Calculated properties

## Cu6ZnCdSn4O12 (I4mm)
rev-vdW-DF2 results
remark: doubtful: the cell and its end members may not have kept one structure
E_mix (ref. Cu3CdSn2O6 and Cu3ZnSn2O6, both P4mm): -0.600 meV atom⁻¹